DFT (r2SCAN) predicts that Sn₃N₄ (tin nitride) (R3̄m) has a lowest optical phonon at the zone centre (negative if imaginary) of -81.22 cm⁻¹.